a-Ta2O5 (4.7 OH/nm²), reaction C3H9Si* + H2 → C3H10Si + H* at a full inhibitor layer of (dimethylamino)trimethylsilane (bound by SiMe3(NMe2) + H* → SiC3H9* + C2H7N; 3.9 per nm²), 1.27 nm² surface unit cell | rev-vdW-DF2//r²SCAN+rVV10 (remark: r2SCAN+rVV10 missed its lab check on layers' densities and losses; one patch of a glass that a learned potential made; the slab has a lower form) | activation energy Ea referenced to the adsorbed state: 2.31 eV | saddle-point energy relative to the isolated reactants: 2.24 eV | energy change of reaction from isolated reactants to adsorbed products: 0.85 eV | ΔEr for non-interacting reactants going to non-interacting products: 1.26 eV | reaction energy from the separated reactants to the separated products, with the surface annealed: 1.09 eV | desorption energy of the gaseous by-product: 0.41 eV
gaseous Ni(EtCp)⁺, triplet, cation of: (ethylcyclopentadienyl)nickel | B2GP-PLYP-D3(BJ)//ωB97X-D3(BJ) (remark: the singlet is spin-contaminated, so the true gap is probably about twice this; a ground state's spin is unsure) | singlet–triplet splitting ΔEST (singlet minus triplet, no ZPE): -0.13 eV
low quartz (silicon dioxide), O-site N (N_{O}), total magnetic moment 1 μB for q = 0 and 0 μB for q = -1 | DD-r²SCAN (remark: such values missed their lab check) | energy released on relaxing charge state 0 from the equilibrium geometry of charge state -1 to its own: 1.38 eV | Huang–Rhys factor in charge state 0, starting from the geometry of charge state -1: 22 | effective phonon energy at charge 0, 0/-1 configuration coordinate: 53 meV | energy released on relaxing charge state -1 from the equilibrium geometry of charge state 0 to its own: 1.42 eV | Huang–Rhys factor in charge state -1, starting from the geometry of charge state 0: 21 | effective phonon energy at charge -1, 0/-1 configuration coordinate: 59 meV
gaseous TiOF2⁺, doublet, cation of: difluorooxotitanium | ωB97X-D3(BJ) | E_ZPE: 0.191 eV
lone indium adatom on suspended monolayer 1H-MoSe2 with one Mo and three of its coordinating Se atoms missing, cut from the upper surface, at its adsorption site for approach from above | r²SCAN+rVV10 | Bader charge on the In atom: 0.49 e | local magnetic moment on the In atom from Hirshfeld partitioning: 0.06 μB | total magnetic moment: 1 μB | shortest In–Mo distance d_min: 3.25 Å
β-silicon nitride in P63/m, no. 176, vacancy-P pair (V_{Si}–P_{Si}), charge -3, Cs symmetry, atom: the defect's P, with 4 N as neighbours | DFT (r2SCAN) (remark: further local modes may be missing) | largest wavenumber from the one-atom partial Hessian (rest of the lattice frozen): 827 1/cm | Einstein wavenumber along the intermediate principal axis (all other atoms fixed): 551 1/cm | lowest principal Einstein frequency of the atom with the rest of the lattice held fixed: 477 1/cm
interstitial Sb in fluorinated silica glass (SiOF) containing 7% F, charge q = 0, average of all cells | HSE06 on r²SCAN geometries (remark: not checked against measurements; the glass is a bond-switching model) | Em for migration 10 Å away from the lowest-energy site: 1.97 eV
an extra Y atom in amorphous Si4O5N2, charge 0, mean over cells' lowest sites | DFT (r2SCAN) (remark: not checked against measurements; a learned potential made the glass; an electronic state is unsure) | heat of solution relative to bulk Y: -1.99 eV | solution energy relative to an isolated Y atom: -6.10 eV
a-In-Ga-O (cation ratio In:Ga = 2:1), O atom (neighbours Ga at 2.02 Å (which has 5 O), In at 2.07 Å (4 O), In at 2.11 Å (5 O); 2.94 Å from the defect) at an O vacancy (charge +1; the missing O was bonded to 4 In; nearest metals In at 2.1 Å, In at 2.2 Å, In at 2.4 Å, In at 2.5 Å and Ga at 3.4 Å) | DFT (r2SCAN) (remark: not checked against measurements; a learned potential made the glass; it may ionize in a larger cell; this form is never the stable one in HSE06) | ¹⁷O a_iso: -57.1 MHz | oxygen-17 principal hyperfine parameter A of smallest magnitude: -45.8 MHz | intermediate-magnitude ¹⁷O A-tensor principal component: -46.3 MHz | oxygen-17 principal hyperfine parameter A of largest magnitude: -79.2 MHz
gaseous InMe2(OSiMe3) | PBE0-D3(BJ) | permanent electric dipole moment: 2.64 D | HOMO level: -7.21 eV | calculated HOMO-LUMO energy gap: 6.30 eV | zero-point correction: 487.3 kJ mol⁻¹ | standard entropy S° at 298 K: 530 J/(mol K) | wavenumber of the strongest IR-active mode in the harmonic approximation: 985 1/cm
germanium, substitutional Re impurity (Re_{Ge}), total magnetic moment 1 μB for q = 0 and 0 μB for q = -1 | HISS | total mass-weighted distortion ΔQ (0/-1): 0.94 amu^½ Å | peak atomic displacement for the 0/-1 charge-state pair: 0.03 Å
amorphous In-Zn oxide (In:Zn = 5:1), O atom (bonded to 4 In at 2.17 to 2.29 Å), defect-free, quenched sample 2 | HSE06 on r²SCAN geometries (remark: such values missed their lab check; a learned potential made the glass) | oxygen-17 quadrupolar coupling C_Q: 2.84 MHz
amorphous Al2O3 surface at a coverage of 7.2 F atoms per nm², Cl atom (bonded to Al, and to Al of the surface) of intact adsorbed AlCl3, adsorption density 0.90 nm⁻² | PBEsol ΔSCF on r²SCAN+rVV10 geometries (remark: its lab check passed, but had no case like this; one small patch, and a learned potential made the glass; the surface is metastable, as it has a lower form; a bond of the surface opens) | Cl 2p3/2 core ionization energy (relative to the vacuum level of the surface with no adsorbate, calibrated using one experimental peak): 206.09 eV
O-vacancy defect in an a-Ga-Zn-O film composition of Ga:Zn = 1:1 (atomic), EF at the CBM, referenced to ½O2 | DFT (r2SCAN) (remark: a learned potential made the glass; not checked against measurements) | standard deviation over samples of the lowest formation energy plus long-range migration barrier, charge +2: 0.17 eV
InGaZnO4 in the amorphous state, Zn atom (bonded to 5 O; to 4 O without the defect; 3.84 Å from the defect) at an O vacancy holding one H (charge +1; as H on metal; the missing O was bonded to 1 In, 1 Ga and 2 Zn; nearest metals Ga at 1.9 Å, In at 2.3 Å, Zn at 2.6 Å, Zn at 3.1 Å and In at 3.6 Å) | HSE06 on r²SCAN geometries (remark: such values missed their lab check; a learned potential made the glass; includes a lasting rearrangement of the glass) | ⁶⁷Zn quadrupolar coupling constant C_Q: -22.4 MHz
HF-induced Si–O bond scission in Si(CH3)(OH)2–OSi(OH)3 (low-k OSG cluster model) in water, associative pathway, 3 additional explicit waters, etchant concentration 1 mol/L | ωB97M-V/C-PCM//B3LYP-D4 (remark: this method missed its lab check) | Gibbs free energy barrier at 25 °C (largest rise from the reactants or any preceding minimum): 79.9 kJ mol⁻¹ | log10(k_Eyring/s⁻¹) per bond at 25 °C with 1 mol/L etchant: -1.2
molybdenum in Im-3m, no. 229, adsorbed atomic C on the (110) surface, stepped (5 4 -1) surface without reconstruction, 11.5 Å terraces, step edges parallel to [1-11], C atoms 8.1 Å apart along the step, each bound at the step to 1 edge, 1 terrace and 2 step-bottom Mo atoms | r²SCAN+rVV10 on rescaled PBEsol geometries (remark: not checked against measurements) | E − E(most stable terrace site): 0.09 eV
the reaction Ti(CH3)* → Ti(CH2)* + H* on N/Ti-terminated TiN(100) | r²SCAN+rVV10//rev-vdW-DF2 (remark: this method puts whole depositions too far uphill) | energy of reaction with all species adsorbed separately: 0.82 eV
Y in place of Zr at the 180° domain wall on (100) in polar orthorhombic (Pca21) ZrO2, with the tetragonal pattern kept and the polar layers in register, charge -1, defect at (0, 0, 0) of the non-polar parent's cell, one defect per 51 Å² of wall, wall moving with oxygen staying in its cation tetrahedron | LDA on r²SCAN+rVV10 geometries (remark: not checked against measurements; the fixed cell favours places midway through a step; depends on the cell's width; uncorrected for its images' field, which can attract the wall) | domain-wall step barrier through the defect, easier direction: 0.050 eV | barrier to the wall stepping through the defect in the less favorable direction: 0.052 eV | largest overall uphill energy for the domain wall to get past the defect, easier of the two directions: 0.238 eV | overall barrier to wall passage through the defect, higher-barrier direction: 0.241 eV
a-In-Ga-O (cation ratio In:Ga = 1:5), H atom (neighbours Ga at 2.18 Å (which has 4 O); nearest O at 2.31 and 2.44 Å) with the most spin in its sphere at interstitial H (charge 0; as H on metal; nearest metals Ga at 2.2 Å, In at 2.8 Å, Ga at 2.8 Å, Ga at 3.0 Å and Ga at 3.1 Å) | LAK on r²SCAN geometries (remark: a learned potential made the glass; the structure isn't a minimum in HSE06; this form is never the stable one in HSE06) | atomic s spin population ρs in the PAW sphere: 0.340 electrons
thermal-mode ALD Ir on Ir(111) (precursor: IrCl3, co-reactant: NH3), doses: 10 Pa for 2 s then 100 Pa for 10 s, with 5 s purges | a mean-field microkinetic model on optB88-vdW//rev-vdW-DF2 (worse than guessing on published processes) (remark: this model missed its lab check; unlimited, CVD-like growth from an endless supply of gas) | net Ir gain per ALD cycle at a substrate temperature of 200 °C: 0.16 atoms/nm² | net Ir gain per ALD cycle at a substrate temperature of 300 °C: 22 atoms/nm² | net Ir gain per ALD cycle at a substrate temperature of 400 °C: 1500 atoms/nm²
otherwise clean GaAs(111)A-2×2, reaction AsH3(g) + CH3* → AsH2* + CH4(g) (exchange with a surface group; the molecule's H atom bonds to the surface group's C atom, and the rest of the molecule stays on the surface) at a surface Ga atom, a neighbouring As bears H, 1.66 nm² cell | r²SCAN+rVV10 | ZPE correction to the activation barrier, relative to the adsorbed state: -0.07 eV | ZPE(TS) − ZPE(separated reactants): -0.02 eV | change in zero-point energy on adsorption, before reaction: 0.05 eV | difference in zero-point energy between the separated products and the separated reactants (products minus reactants): 0.07 eV
gas-phase reaction MoOCl4 + Si(OH)(OSiH3)3 → MoO(OH)Cl3 + SiCl(OSiH3)3, second reactant: a molecular model of a lone silanol; surface modeled: silica | transition-state theory with Eckart tunneling on PBE0-D3(BJ)//ωB97X-D3(BJ) (remark: not checked against measurements) | common logarithm of the high-pressure limiting rate coefficient in cm³ molecule⁻¹ s⁻¹ at 100 °C: -25.5 | common logarithm of the high-pressure limiting rate coefficient in cm³ molecule⁻¹ s⁻¹ at 200 °C: -23.8 | common logarithm of the high-pressure limiting rate coefficient in cm³ molecule⁻¹ s⁻¹ at 300 °C: -22.6 | common logarithm of the high-pressure limiting rate coefficient in cm³ molecule⁻¹ s⁻¹ at 400 °C: -21.8
adsorbed Mo(OH) on the Mo–Si-terminated t-MoSi2(110) surface (t = tetragonal) | rev-vdW-DF2 | shortest Mo-Si distance (adsorbate Mo, surface Si): 2.38 Å | shortest bond from adsorbate Mo to surface Mo: 2.41 Å | intra-adsorbate Mo–O bond length: 1.92 Å | intra-adsorbate O–H bond length: 0.97 Å